Relaxed structures from a DFT study of a Si vacancy near the interface of SiO2 on Si0.75Ge0.25(110) strained to Si

They can include metastable forms and reference structures, such as a clean host or a free molecule. Learned potentials proposed many of the starting structures, and made any amorphous part.

A periodic cell (Ge24H6O73Si127, charge -2), relaxed in r2SCAN:
230
Lattice="10.8886 0 0 0 11.5491 0 -0.1192 0.8476 31.2664" pbc="T T T"
Si 1.493 0.339 0.647
Si 1.506 4.116 0.56
Si 7.975 6.096 0.646
Si 7.944 2.178 0.658
Si 2.863 6.057 0.701
Si 1.459 7.918 0.683
Si 2.727 9.899 0.734
Si 2.898 2.222 0.798
Si 8.078 9.953 0.829
Si 6.637 0.234 0.874
Si 6.69 4.152 0.86
Si 6.716 8.052 0.862
Si 0.012 0.316 2.536
Si 9.5 2.217 2.482
Si 0.024 4.138 2.466
Si 9.494 6.039 2.48
Ge 0.012 7.969 2.6
Si 4.031 6.065 2.731
Si 3.992 9.922 2.72
Si 9.531 9.947 2.652
Si 5.351 0.267 2.802
Si 4.045 2.199 2.814
Ge 5.407 4.138 2.833
Ge 5.398 8.013 2.812
Si 8.164 2.211 4.496
Si 1.289 4.171 4.5
Si 8.195 6.061 4.511
Si 1.253 0.278 4.578
Si 2.678 6.054 4.629
Si 1.306 7.954 4.639
Ge 8.169 9.932 4.641
Si 6.763 0.328 4.657
Ge 2.619 2.217 4.68
Si 6.851 4.143 4.69
Si 6.822 7.959 4.696
Ge 2.666 9.904 4.675
Si 10.853 0.265 6.538
Ge 9.466 2.195 6.513
Ge -0.006 4.171 6.504
Si 4.079 6.044 6.549
Si 9.488 6.091 6.477
Si 5.43 0.308 6.613
Si 5.482 4.153 6.609
Si 5.478 7.945 6.63
Si -0.024 7.986 6.575
Si 4.129 9.906 6.599
Si 9.519 9.903 6.606
Ge 3.999 2.271 6.692
Ge 1.345 0.305 8.507
Si 6.81 0.285 8.508
Si 6.839 4.094 8.524
Ge 2.653 6.024 8.49
Si 1.376 8.043 8.485
Si 2.762 9.92 8.507
Si 8.141 9.882 8.52
Si 8.197 2.176 8.556
Si 2.531 2.372 8.621
Ge 8.317 5.978 8.565
Si 6.843 7.925 8.576
Si 1.012 4.245 8.677
Ge 5.39 0.311 10.446
Si 9.716 2.319 10.382
Ge 10.17 5.635 10.369
Si 4.052 6.088 10.433
Si 0.049 7.95 10.425
Si 9.534 9.838 10.415
Si 10.808 11.796 10.442
Si 3.962 2.258 10.471
Ge 5.428 4.143 10.459
Si 5.45 7.966 10.479
Si 4.072 9.876 10.47
Si 8.22 2.185 12.224
Si 1.028 4.216 12.173
Ge 8.336 5.961 12.229
Si 2.538 2.322 12.334
Ge 2.617 6.03 12.344
Si 1.35 11.836 12.326
Si 6.855 4.083 12.378
Si 6.842 7.905 12.38
Si 1.347 8.055 12.389
Si 2.73 9.936 12.412
Ge 8.156 9.882 12.364
Si 6.808 11.86 12.377
Si 4.007 2.215 14.222
Ge 9.529 2.239 14.219
Si 5.446 4.072 14.278
Si 0.031 4.168 14.292
Ge 4.11 6.062 14.289
Si 9.538 6.06 14.289
Si -0.021 7.984 14.321
Si 5.476 8.005 14.336
Ge 0.022 11.795 14.321
Si 5.406 11.864 14.271
Si 4.083 9.92 14.351
Si 9.494 9.874 14.353
Si 1.474 4.102 16.145
Si 2.795 2.175 16.227
Ge 8.209 2.199 16.24
Si 6.745 4.096 16.231
Si 2.75 6.036 16.24
Ge 8.082 6.065 16.176
Si 8.073 9.925 16.234
Si 6.743 11.85 16.218
Ge 1.322 7.977 16.328
Si 2.74 9.919 16.342
Si 1.376 11.848 16.302
Si 6.694 8.025 16.365
Si 9.526 5.941 18.03
Si 9.675 2.334 18.146
Si 0.203 4.201 18.052
Si 9.415 9.988 18.14
Si 4.124 2.188 18.182
Si 5.459 4.113 18.202
Si 4.043 5.991 18.183
Si 10.67 7.985 18.214
Si -0.016 11.823 18.226
Si 5.458 11.804 18.186
Si 5.292 7.951 18.343
Si 4.008 9.98 18.358
H 3.201 2.186 19.36
O 8.659 2.752 19.391
O 8.63 5.508 19.364
O 1.027 4.344 19.503
O 6.439 11.74 19.523
O 6.404 4.109 19.572
O 3.12 5.97 19.557
O 8.549 10.124 19.555
O 0.854 11.606 19.62
O 3.129 10.281 19.749
O 6.106 7.683 19.789
Si 7.981 4.129 19.914
Si 1.91 5.351 20.414
Si 7.436 10.873 20.441
Si 0.279 7.941 20.492
Si 1.772 10.662 20.559
O 1.027 6.576 20.995
O 1.068 9.273 20.994
H 9.851 7.964 21.165
Si 6.12 8.206 21.306
O 6.668 9.729 21.302
O 8.256 4.13 21.491
O 8.083 11.907 21.511
O 2.492 4.537 21.682
O 1.971 11.472 21.945
O 4.642 8.238 21.997
O 6.989 7.229 22.295
O 3.098 2.12 22.594
O 4.952 4.001 22.58
Si 3.353 3.711 22.734
Si 8.727 4.608 22.934
Si 7.699 0.846 22.998
O 6.601 2.024 23.014
O 9.191 6.168 23.012
Si 2.087 0.987 23.147
O 9.972 3.73 23.449
Si 8.108 7.286 23.48
O 0.708 1.693 23.637
Si 6.086 3.432 23.601
Si 4.461 8.351 23.6
O 8.43 8.879 23.659
O 9.029 1.29 23.778
O 7.376 4.386 23.828
O 7.021 11.176 23.786
O 3.221 9.295 23.98
Si 10.212 2.302 24.177
O 4.126 6.879 24.214
O 2.935 4.073 24.271
O 5.832 8.933 24.255
Si 7.24 9.724 24.409
O 2.687 11.791 24.463
H 0.395 9.202 24.797
O 0.798 10.071 24.833
O 5.343 3.293 25.047
O 7.833 6.864 25.045
Si 2.397 10.277 24.97
Si 3.894 3.815 25.56
Si 3.611 6.717 25.747
O 10.126 2.551 25.785
O 2.008 6.988 25.844
O 7.612 9.937 25.969
O 10.293 7.18 26.123
O 9.081 4.902 26.339
O 3.997 5.251 26.314
Si 8.813 6.497 26.287
H 6.696 0.721 26.487
O 3.264 2.697 26.522
O 2.877 10.038 26.505
O 4.376 7.859 26.583
Si 0.81 7.057 26.93
Si 9.469 3.456 26.96
Si 6.789 10.903 26.997
O 5.323 10.287 27.176
Si 4.082 9.289 27.287
O 8.135 2.818 27.632
O 8.137 7.062 27.636
O 1.382 1.328 27.803
O 0.886 5.769 27.873
O 1.017 8.321 27.899
Si 2.66 2.298 27.957
O 10.489 3.601 28.211
O 7.493 10.893 28.449
O 9.876 12.048 28.563
O 2.188 3.654 28.712
O 9.695 9.449 28.72
O 3.755 1.506 28.849
Si 0.804 4.482 28.828
O 3.866 8.909 28.846
O 7.384 4.974 28.909
Si 7.457 3.376 29.003
Si 7.425 6.573 29.001
Si 0.55 12.145 28.979
O 5.932 2.864 29.081
O 5.916 7.166 29.078
Si 0.37 9.202 29.076
O 1.126 10.634 29.126
Si 8.944 10.832 29.113
Si 4.807 2.087 29.936
Si 4.77 8.012 29.864
O 8.312 2.937 30.316
O 8.317 7.002 30.293
O 0.675 1.351 30.404
O 0.563 4.893 30.368
O 0.492 8.534 30.535
O 3.777 7.011 30.658
O 8.866 10.924 30.714
O 5.531 0.928 30.793
O 3.992 3.07 30.923
O 5.529 9.024 30.863
H 3.545 10.761 30.852
H 5.607 5.04 30.997

A periodic cell (Ge24H6O73Si127, charge -2), relaxed in r2SCAN:
230
Lattice="10.8886 0 0 0 11.5491 0 -0.1192 0.8476 31.2664" pbc="T T T"
Si 1.496 0.324 0.639
Si 1.511 4.097 0.568
Si 7.947 2.161 0.652
Si 2.868 6.038 0.702
Si 7.978 6.08 0.651
Si 1.469 7.9 0.68
Si 2.732 9.883 0.733
Si 2.905 2.203 0.793
Si 8.085 9.935 0.828
Si 6.64 0.217 0.866
Si 6.695 4.134 0.861
Si 6.72 8.036 0.862
Si 0.013 0.302 2.519
Si 9.5 2.2 2.474
Si 0.023 4.121 2.48
Si 9.496 6.028 2.492
Ge 0.03 7.944 2.602
Si 9.549 9.921 2.644
Si 4.032 6.045 2.736
Si 3.997 9.902 2.721
Si 5.355 0.247 2.795
Si 4.052 2.183 2.805
Ge 5.412 4.125 2.837
Ge 5.404 7.992 2.814
Si 8.165 2.194 4.487
Si 1.286 4.153 4.523
Si 8.199 6.052 4.53
Si 1.247 0.265 4.557
Si 6.787 0.287 4.635
Si 2.693 6.025 4.646
Si 1.317 7.93 4.65
Ge 8.194 9.903 4.631
Ge 2.624 2.196 4.668
Si 6.867 4.129 4.687
Si 6.811 7.958 4.711
Ge 2.651 9.898 4.662
Si -0.004 0.256 6.53
Ge 9.455 2.142 6.507
Ge -0.021 4.128 6.535
Si 9.506 6.079 6.497
Si 5.452 0.253 6.577
Ge 4.092 2.208 6.614
Si 5.548 4.1 6.632
Si 4.117 6.016 6.562
Si 5.406 7.985 6.62
Si 10.861 7.983 6.577
Si 4.026 9.932 6.634
Si 9.522 9.905 6.611
Si 6.807 0.247 8.486
Si 2.688 2.214 8.528
Si 1.345 4.115 8.526
Ge 8.137 6.012 8.463
Ge 2.704 6.072 8.499
Si 1.329 8.048 8.513
Si 6.759 7.978 8.545
Si 8.144 9.87 8.533
Si 8.349 2.006 8.64
Si 6.921 3.964 8.561
Si 2.614 10.004 8.558
Ge 1.112 0.423 8.656
Si 10.082 1.282 10.435
Si -0.038 3.821 10.414
Ge 9.621 5.997 10.396
Si 4.107 6.068 10.428
Si 10.84 8.139 10.427
Si 9.538 10.206 10.406
Ge 5.416 11.812 10.448
Si 4.008 2.196 10.465
Ge 5.463 4.083 10.453
Si 5.402 8.002 10.478
Si 3.987 9.9 10.471
Si 1.112 0.44 12.189
Si 8.347 2.004 12.171
Si 6.928 3.957 12.332
Si 1.331 4.121 12.309
Ge 8.15 6.004 12.341
Ge 2.666 6.095 12.323
Ge 8.164 9.869 12.345
Si 2.666 2.194 12.399
Si 6.755 7.963 12.411
Si 1.297 8.078 12.365
Si 2.567 10.047 12.35
Si 6.795 11.814 12.411
Ge 9.513 2.198 14.242
Si 5.502 4.03 14.249
Si 4.073 2.173 14.282
Si 0.011 4.139 14.262
Ge 4.136 6.039 14.271
Si 9.535 6.059 14.281
Si -0.031 7.987 14.322
Si 5.396 8.049 14.339
Si 9.494 9.883 14.343
Si 3.971 9.953 14.312
Ge 0.048 11.794 14.332
Si 5.412 11.818 14.308
Si 1.46 4.096 16.126
Si 2.789 2.168 16.242
Si 6.743 4.097 16.235
Si 2.76 6.015 16.222
Ge 8.073 6.069 16.171
Si 8.088 9.909 16.238
Si 6.755 11.823 16.241
Ge 8.196 2.198 16.257
Ge 1.329 7.96 16.318
Si 6.672 8.037 16.349
Si 2.721 9.919 16.349
Si 1.365 11.844 16.328
Si 0.189 4.195 18.037
Si 9.517 5.946 18.028
Si 9.421 9.97 18.146
Si 4.122 2.182 18.195
Si 9.668 2.325 18.158
Si 5.452 4.11 18.203
Si 4.039 5.984 18.178
Si 10.685 7.972 18.216
Si -0.023 11.816 18.247
Si 5.457 11.792 18.198
Si 5.287 7.945 18.342
Si 4 9.971 18.359
H 3.212 2.178 19.383
O 8.659 2.754 19.404
O 8.627 5.51 19.363
O 1.028 4.341 19.478
O 3.109 5.975 19.547
O 6.433 11.726 19.538
O 6.402 4.11 19.57
O 8.542 10.1 19.555
O 0.834 11.593 19.649
O 3.115 10.27 19.745
O 6.1 7.671 19.789
Si 7.977 4.133 19.917
Si 1.908 5.337 20.404
Si 7.436 10.855 20.446
Si 0.283 7.92 20.496
Si 1.766 10.644 20.57
O 1.022 6.552 21.003
O 1.069 9.252 21.006
H 9.849 7.944 21.156
Si 6.117 8.191 21.309
O 6.668 9.712 21.308
O 8.245 4.139 21.494
O 8.093 11.887 21.511
O 2.499 4.509 21.659
O 4.638 8.227 21.998
O 1.976 11.45 21.957
O 6.985 7.215 22.3
O 3.105 2.101 22.595
O 4.956 3.986 22.571
Si 3.358 3.694 22.724
Si 8.725 4.601 22.938
Si 7.706 0.833 22.996
O 6.613 2.015 23.002
O 9.191 6.16 23.022
Si 2.091 0.973 23.153
O 9.97 3.717 23.442
Si 8.104 7.277 23.485
O 0.714 1.685 23.636
Si 6.089 3.418 23.595
Si 4.456 8.341 23.601
O 8.425 8.87 23.66
O 9.035 1.275 23.778
O 7.376 4.374 23.835
O 7.02 11.169 23.786
O 3.212 9.28 23.983
Si 10.216 2.292 24.174
O 4.126 6.867 24.214
O 2.937 4.065 24.258
O 5.826 8.928 24.255
Si 7.235 9.716 24.409
O 2.688 11.778 24.472
H 0.388 9.197 24.822
O 0.796 10.064 24.847
O 5.34 3.271 25.036
Si 2.396 10.265 24.977
O 7.832 6.857 25.052
Si 3.893 3.8 25.549
Si 3.614 6.701 25.747
O 10.131 2.544 25.782
O 2.011 6.967 25.85
O 7.607 9.928 25.969
O 10.297 7.168 26.124
O 9.085 4.892 26.338
O 4.003 5.234 26.306
Si 8.816 6.487 26.289
O 3.258 2.684 26.51
O 2.881 10.021 26.51
H 6.681 12.257 26.491
O 4.379 7.842 26.584
Si 0.812 7.041 26.934
Si 9.472 3.445 26.958
Si 6.785 10.89 27.001
O 5.325 10.266 27.192
Si 4.084 9.268 27.293
O 8.136 2.805 27.625
O 8.145 7.051 27.642
O 1.385 1.311 27.792
Si 2.661 2.284 27.948
O 0.882 5.758 27.884
O 1.021 8.308 27.898
O 10.489 3.588 28.212
O 7.498 10.883 28.448
O 9.881 12.034 28.558
O 2.189 3.638 28.706
O 9.7 9.435 28.718
O 3.759 1.493 28.836
Si 0.804 4.466 28.833
O 7.392 4.96 28.908
O 3.863 8.882 28.85
Si 7.46 3.361 28.997
Si 7.434 6.558 29.006
Si 0.556 12.13 28.971
O 5.933 2.854 29.071
O 5.925 7.151 29.082
Si 0.374 9.188 29.075
O 1.131 10.62 29.122
Si 8.949 10.819 29.111
Si 4.811 2.072 29.925
Si 4.774 7.992 29.868
O 8.313 2.919 30.309
O 8.325 6.984 30.299
O 0.687 1.341 30.392
O 0.566 4.87 30.376
O 0.495 8.521 30.535
O 3.788 6.985 30.664
O 8.871 10.91 30.711
O 5.539 0.915 30.781
O 3.993 3.054 30.912
O 5.53 9.008 30.865
H 3.551 10.748 30.853
H 5.61 5.026 31.001

A periodic cell (Ge24H6O73Si127, charge -1, net moment 1 μB), relaxed in r2SCAN:
230
Lattice="10.8886 0 0 0 11.5491 0 -0.1192 0.8476 31.2664" pbc="T T T"
Si 1.508 0.302 0.641
Si 7.955 2.136 0.642
Si 1.52 4.082 0.552
Si 7.985 6.058 0.649
Si 2.876 6.021 0.695
Si 1.472 7.881 0.675
Si 2.74 9.859 0.729
Si 2.911 2.186 0.784
Si 8.091 9.913 0.822
Si 6.646 0.192 0.853
Si 6.704 4.112 0.852
Si 6.729 8.013 0.865
Si 0.027 0.268 2.531
Si 9.516 2.171 2.464
Si 0.038 4.093 2.462
Si 9.51 5.994 2.491
Ge 0.03 7.923 2.597
Si 9.548 9.896 2.644
Si 4.042 6.021 2.729
Si 4.006 9.872 2.715
Si 5.362 0.217 2.784
Si 4.065 2.154 2.794
Ge 5.421 4.098 2.825
Ge 5.416 7.962 2.819
Si 8.17 2.158 4.465
Si 1.307 4.12 4.494
Si 8.222 6.005 4.535
Si 1.274 0.23 4.568
Si 6.788 0.261 4.628
Si 2.689 6.008 4.629
Si 1.317 7.906 4.639
Ge 8.187 9.869 4.629
Ge 2.641 2.168 4.657
Si 6.868 4.097 4.679
Si 6.836 7.897 4.706
Ge 2.685 9.851 4.672
Si -0.024 0.216 6.519
Ge 9.474 2.143 6.469
Ge 0.019 4.099 6.506
Si 9.53 6.032 6.511
Si 5.463 0.234 6.578
Ge 4.07 2.195 6.629
Si 5.498 4.116 6.59
Si 4.066 5.984 6.564
Si -0.012 7.942 6.579
Si 5.492 7.875 6.645
Si 4.143 9.839 6.601
Si 9.528 9.858 6.597
Ge 1.374 0.235 8.472
Si 6.808 0.247 8.496
Si 8.176 2.146 8.485
Si 2.633 2.254 8.538
Si 6.831 4.066 8.521
Ge 2.621 5.93 8.516
Si 1.363 7.963 8.502
Si 2.764 9.84 8.505
Si 8.154 9.858 8.515
Ge 8.331 5.925 8.593
Si 6.864 7.899 8.598
Si 1.086 4.023 8.652
Si 9.697 2.315 10.278
Ge 5.399 0.305 10.439
Si 3.972 2.247 10.447
Si 4.053 6.086 10.426
Si 9.525 9.873 10.419
Si 10.844 11.814 10.407
Ge 5.425 4.14 10.457
Si 0.049 7.99 10.462
Si 5.444 7.969 10.479
Si 4.069 9.878 10.468
Ge 9.97 5.779 10.605
Si 8.242 2.256 12.197
Si 1.028 4.35 12.17
Si 1.338 0.335 12.317
Si 2.505 2.376 12.277
Ge 2.639 6.116 12.347
Si 6.821 0.369 12.359
Si 6.83 4.117 12.385
Ge 8.224 6.055 12.36
Si 6.787 7.994 12.412
Si 1.344 8.12 12.416
Ge 8.155 9.935 12.371
Si 2.734 9.992 12.41
Si 3.968 2.276 14.198
Ge 9.525 2.285 14.205
Si 5.399 0.385 14.25
Si 5.426 4.114 14.282
Si -0.004 4.235 14.28
Ge 4.099 6.11 14.309
Si -0.03 8.037 14.344
Ge 0.015 11.841 14.318
Si 9.507 6.125 14.353
Si 5.442 8.071 14.362
Si 9.482 9.923 14.361
Si 4.069 9.99 14.359
Si 1.455 4.156 16.128
Si 2.775 2.226 16.215
Ge 8.203 2.251 16.228
Si 6.726 4.138 16.235
Si 2.731 6.086 16.25
Ge 8.047 6.116 16.225
Si 8.053 9.98 16.233
Si 6.726 11.911 16.209
Ge 1.314 8.031 16.344
Si 2.729 9.979 16.347
Si 1.358 11.9 16.306
Si 6.673 8.082 16.38
Si 0.186 4.244 18.045
Si 9.664 2.374 18.143
Si 9.508 5.986 18.059
Si 9.397 10.027 18.142
Si 4.104 2.233 18.177
Si 5.443 4.155 18.209
Si 4.031 6.034 18.191
Si 10.656 8.028 18.224
Si -0.032 11.861 18.234
Si 5.448 11.852 18.184
Si 5.276 7.997 18.356
Si 4 10.027 18.362
H 3.166 2.225 19.342
O 8.631 2.79 19.368
O 8.635 5.545 19.4
O 1.036 4.379 19.476
O 8.528 10.152 19.549
O 6.434 11.781 19.512
O 6.394 4.159 19.57
O 3.114 6.012 19.564
O 0.84 11.632 19.62
O 3.122 10.329 19.744
O 6.092 7.714 19.79
Si 7.969 4.162 19.927
Si 1.905 5.376 20.416
Si 7.419 10.906 20.442
Si 0.271 7.969 20.504
Si 1.765 10.693 20.563
O 1.009 6.594 20.989
O 1.075 9.295 20.988
H 9.844 7.999 21.174
Si 6.108 8.234 21.314
O 6.644 9.761 21.292
O 8.247 4.128 21.499
O 8.075 11.934 21.506
O 2.486 4.549 21.672
O 1.965 11.495 21.946
O 4.632 8.26 22.001
O 6.985 7.256 22.291
O 3.099 2.135 22.592
O 4.947 4.019 22.576
Si 3.349 3.727 22.733
Si 8.718 4.62 22.941
Si 7.696 0.864 23
O 6.596 2.04 23.01
O 9.179 6.181 23
Si 2.089 1.005 23.155
O 9.967 3.747 23.454
Si 8.104 7.302 23.48
O 0.71 1.712 23.632
Si 6.078 3.445 23.6
Si 4.456 8.365 23.608
O 8.427 8.895 23.659
O 9.03 1.306 23.771
O 7.366 4.401 23.832
O 7.022 11.191 23.786
O 3.215 9.305 23.992
Si 10.214 2.316 24.174
O 4.132 6.888 24.213
O 2.927 4.088 24.268
O 5.83 8.949 24.255
Si 7.239 9.74 24.413
O 2.687 11.802 24.467
O 0.796 10.093 24.849
H 0.384 9.227 24.87
O 5.333 3.294 25.042
O 7.84 6.874 25.046
Si 2.395 10.291 24.984
Si 3.885 3.819 25.557
Si 3.615 6.718 25.745
O 10.137 2.553 25.783
O 2.011 6.981 25.838
O 7.61 9.948 25.972
O 10.3 7.174 26.129
O 9.082 4.898 26.334
O 4.001 5.252 26.313
Si 8.818 6.494 26.286
H 6.692 0.725 26.516
O 3.25 2.699 26.514
O 2.881 10.045 26.518
O 4.376 7.86 26.585
Si 0.82 7.042 26.929
Si 9.474 3.453 26.955
Si 6.788 10.902 27.011
O 5.325 10.282 27.196
Si 4.083 9.286 27.296
O 8.142 2.806 27.62
O 8.144 7.048 27.641
O 1.385 1.308 27.802
Si 2.662 2.282 27.949
O 0.901 5.754 27.873
O 1.034 8.304 27.9
O 10.489 3.595 28.211
O 7.5 10.873 28.461
O 9.883 12.026 28.567
O 2.19 3.629 28.722
O 9.707 9.424 28.716
O 3.764 1.486 28.83
Si 0.81 4.466 28.826
O 7.399 4.953 28.92
O 3.873 8.891 28.856
Si 7.468 3.354 28.993
Si 7.438 6.552 29.004
Si 0.558 12.121 28.978
O 5.944 2.842 29.075
O 5.93 7.145 29.087
Si 0.38 9.179 29.075
O 1.134 10.613 29.135
Si 8.955 10.806 29.112
Si 4.819 2.057 29.918
Si 4.777 7.987 29.864
O 8.323 2.903 30.306
O 8.331 6.975 30.301
O 0.683 1.324 30.407
O 0.568 4.874 30.369
O 0.497 8.506 30.535
O 3.789 6.976 30.657
O 8.886 10.885 30.717
O 5.541 0.894 30.775
O 4.005 3.034 30.915
O 5.53 8.989 30.88
H 3.565 10.723 30.854
H 5.615 5.004 30.997

A periodic cell (Ge24H6O73Si127, charge -1, net moment 1 μB), relaxed in r2SCAN:
230
Lattice="10.8886 0 0 0 11.5491 0 -0.1192 0.8476 31.2664" pbc="T T T"
Si 1.475 0.367 0.642
Si 7.927 2.207 0.641
Si 1.495 4.14 0.551
Si 7.952 6.128 0.646
Si 2.841 6.088 0.68
Si 1.448 7.948 0.667
Si 2.709 9.932 0.734
Si 2.884 2.245 0.783
Si 6.667 4.178 0.828
Si 8.06 9.978 0.827
Si 6.623 0.264 0.876
Si 6.683 8.086 0.865
Si -0.009 0.358 2.538
Si 9.486 2.254 2.456
Si 0.013 4.167 2.46
Si 9.492 6.077 2.47
Ge 0.021 8 2.597
Si 9.534 9.971 2.639
Si 3.995 6.104 2.715
Si 3.941 9.989 2.743
Si 5.34 0.302 2.812
Si 4.021 2.225 2.8
Ge 5.364 4.181 2.783
Ge 5.349 8.061 2.814
Si 8.165 2.258 4.465
Si 1.268 4.199 4.504
Si 8.19 6.087 4.489
Si 1.131 0.383 4.638
Si 6.788 0.354 4.644
Si 6.834 4.171 4.603
Si 2.671 6.076 4.632
Si 1.323 8.006 4.638
Ge 8.17 9.954 4.617
Ge 2.605 2.242 4.676
Si 6.809 7.991 4.671
Ge 2.604 10.009 4.71
Si 9.522 6.165 6.445
Ge 10.816 4.173 6.488
Si 4.116 6.03 6.524
Si 10.66 0.429 6.617
Ge 4.109 2.222 6.601
Si 5.555 4.126 6.562
Si 5.42 7.992 6.576
Si -0.018 8.056 6.554
Si 4.116 9.97 6.6
Si 9.494 9.96 6.605
Si 5.559 0.313 6.657
Ge 9.126 2.406 6.689
Si 7.14 3.816 8.293
Ge 8.136 6 8.378
Ge 1.292 0.304 8.477
Si 2.701 2.227 8.521
Si 1.299 4.094 8.469
Ge 2.717 6.021 8.464
Si 1.357 8.001 8.471
Si 6.754 7.976 8.511
Si 2.72 9.903 8.499
Si 8.13 9.895 8.516
Si 6.976 0.403 8.587
Si 9.25 2.106 10.216
Ge 5.607 3.985 10.281
Si 4.175 5.971 10.347
Si 10.782 0.298 10.426
Si 4.056 2.166 10.429
Si 10.776 3.958 10.357
Ge 9.559 6.015 10.359
Si 0.029 7.977 10.418
Si 9.532 9.866 10.403
Ge 5.441 11.767 10.42
Si 5.429 7.936 10.451
Si 4.04 9.835 10.453
Si 8.16 2.138 12.295
Si 1.29 4.037 12.281
Ge 2.723 5.961 12.271
Ge 8.139 6.008 12.343
Si 1.332 11.78 12.314
Si 2.693 2.152 12.351
Si 6.801 4.034 12.358
Si 1.355 7.95 12.364
Si 6.75 7.952 12.409
Si 2.702 9.864 12.392
Ge 8.164 9.863 12.368
Si 6.775 11.803 12.401
Ge 9.529 2.172 14.235
Si 4.056 2.136 14.273
Si 5.435 4.03 14.279
Si 0.018 4.108 14.258
Ge 4.1 6.015 14.291
Si 9.534 6.02 14.271
Si -0.002 7.923 14.313
Si 9.509 9.819 14.343
Ge 0.032 11.743 14.324
Si 5.417 11.785 14.311
Si 5.422 7.991 14.364
Si 4.028 9.882 14.368
Si 1.458 4.066 16.126
Si 2.78 2.135 16.234
Si 6.747 4.054 16.224
Si 2.737 5.996 16.236
Ge 8.086 6.019 16.17
Si 8.094 9.867 16.234
Si 6.765 11.787 16.236
Ge 8.209 2.157 16.258
Ge 1.313 7.934 16.338
Si 1.359 11.812 16.316
Si 6.693 7.982 16.363
Si 2.716 9.885 16.362
Si 0.192 4.166 18.045
Si 9.521 5.912 18.032
Si 4.12 2.149 18.181
Si 9.668 2.3 18.169
Si 5.452 4.076 18.197
Si 4.043 5.956 18.177
Si 10.668 7.948 18.227
Si 9.412 9.946 18.153
Si -0.029 11.787 18.241
Si 5.461 11.765 18.191
Si 5.293 7.916 18.348
Si 4.004 9.946 18.368
O 8.611 5.481 19.349
H 3.206 2.14 19.365
O 8.657 2.729 19.408
O 1.044 4.313 19.471
O 3.114 5.952 19.542
O 6.433 11.719 19.528
O 6.396 4.071 19.562
O 8.531 10.093 19.552
O 0.855 11.564 19.618
O 6.096 7.651 19.792
O 3.134 10.256 19.755
Si 7.97 4.106 19.923
Si 1.913 5.317 20.405
Si 0.283 7.906 20.505
Si 7.427 10.849 20.451
Si 1.775 10.631 20.571
O 1.019 6.532 20.988
O 1.08 9.235 20.994
H 9.851 7.937 21.165
Si 6.105 8.18 21.313
O 6.65 9.704 21.296
O 8.238 4.132 21.495
O 8.081 11.884 21.511
O 2.498 4.499 21.661
O 1.962 11.453 21.946
O 4.624 8.214 21.991
O 6.979 7.208 22.296
O 3.098 2.097 22.59
O 4.951 3.983 22.575
Si 3.355 3.687 22.732
Si 8.716 4.601 22.942
Si 7.696 0.832 23
O 6.606 2.017 23.008
O 9.182 6.16 23.017
Si 2.079 0.974 23.15
O 9.962 3.716 23.438
Si 8.097 7.277 23.484
O 0.702 1.688 23.63
Si 6.081 3.418 23.605
Si 4.441 8.339 23.597
O 8.414 8.872 23.65
O 9.028 1.272 23.778
O 7.368 4.377 23.836
O 7.005 11.165 23.778
O 3.202 9.286 23.969
Si 10.206 2.292 24.175
O 4.107 6.87 24.215
O 5.816 8.922 24.241
O 2.929 4.061 24.262
Si 7.223 9.714 24.405
O 2.672 11.777 24.464
H 0.358 9.201 24.844
O 0.776 10.064 24.816
O 5.332 3.279 25.045
O 7.822 6.864 25.048
Si 2.374 10.262 24.963
Si 3.883 3.809 25.557
O 10.115 2.553 25.781
Si 3.603 6.715 25.752
O 2.002 6.993 25.86
O 7.59 9.931 25.965
O 10.287 7.196 26.119
O 9.085 4.913 26.334
O 3.987 5.245 26.31
Si 8.81 6.506 26.287
H 6.684 0.726 26.46
O 3.246 2.698 26.522
O 2.85 10.018 26.498
O 4.375 7.857 26.582
Si 0.797 7.068 26.937
Si 9.46 3.463 26.954
Si 6.767 10.911 26.98
O 5.297 10.303 27.157
Si 4.069 9.29 27.276
O 8.116 2.836 27.619
O 8.137 7.075 27.637
O 1.362 1.343 27.809
O 0.86 5.782 27.882
O 0.997 8.333 27.908
Si 2.642 2.309 27.959
O 10.474 3.604 28.211
O 7.466 10.909 28.436
O 9.849 12.068 28.561
O 2.172 3.667 28.715
O 9.67 9.469 28.71
Si 0.783 4.49 28.829
O 3.853 8.922 28.838
O 3.736 1.521 28.856
O 7.385 4.995 28.915
Si 7.442 3.394 28.989
Si 7.418 6.594 28.999
Si 0.522 12.163 28.981
O 5.915 2.889 29.07
O 5.908 7.185 29.072
Si 0.342 9.222 29.073
O 1.1 10.654 29.13
Si 8.915 10.85 29.102
Si 4.796 2.11 29.93
Si 4.761 8.031 29.853
O 8.292 2.946 30.304
O 8.296 7.039 30.298
O 0.639 1.369 30.41
O 0.539 4.9 30.371
O 0.453 8.567 30.541
O 3.774 7.029 30.657
O 8.833 10.938 30.705
O 5.521 0.958 30.796
O 3.985 3.098 30.92
O 5.515 9.048 30.853
H 3.555 10.798 30.876
H 5.605 5.079 30.95
